DFT results

With r²SCAN, we obtain for Sc6Ru2Bi (Immm) an ε2^inter(3 eV) of 17 and an ε2^inter(5 eV) of 8.0.
Calculations on Cs2MgSiS4 (Fddd) with r²SCAN+rVV10 yield a main component Vzz of the EFG tensor at Cs of 9.79 ×10²¹ V/m², a cesium electric field gradient (EFG) asymmetry parameter of 0.63, a magnitude of the Cs quadrupole coupling constant of 0.812 MHz, a Cs NQR frequency ν_NQR (highest line) of 0.167 MHz, a main component Vzz of the EFG tensor at Mg of -1.03 ×10²¹ V/m² and a magnesium electric field gradient (EFG) asymmetry parameter of 0.18.
With r²SCAN, we obtain for CaAu9Bi2 (R-3m) a 3d-projected local density of states at the Fermi level per eV per calcium atom of 0.32, a 5d-projected local density of states at the Fermi level per eV per gold atom of 0.087, a 6s-projected local density of states at the Fermi level per eV per bismuth atom of 0.031 and a 6p-projected local density of states at the Fermi level per eV per bismuth atom of 0.67.
With r²SCAN, we obtain for BaNpNbO6 (P-31c) an electron band mass of 5.30 m_0.
Calculations on LaMg3Ni (P2_1/m) with r²SCAN yield a number of 5d electrons per lanthanum atom in filled states of 2.9, a centroid of the occupied La 5d PDOS (EF = 0) of -1.89 eV, a number of 4f electrons per lanthanum atom in filled states of 0.2, a centroid of the occupied La 4f PDOS (EF = 0) of -1.30 eV, a number of 3d electrons per nickel atom in filled states of 9.0 and a centroid of the occupied Ni 3d PDOS (EF = 0) of -1.77 eV.
With r²SCAN, we obtain for Ba2AlGe2 (C2/m) a shear modulus of elasticity of 24.1 GPa, a Young modulus of 59.9 GPa, a Poisson's ratio of 0.24, a density of 4.78 g/cm^3, a bulk modulus of elasticity of 38.6 GPa and a universal elastic anisotropy index of 0.33.
With r²SCAN, we obtain for Zr3Cu2Al (P4/mmm) an enthalpy of formation of -0.24 eV per atom.
Calculations on EuNiH3 (Pm-3m) with r²SCAN yield a number of 1s electrons per hydrogen atom in filled states of 1.1 and a centroid of the occupied H 1s PDOS (EF = 0) of -5.97 eV.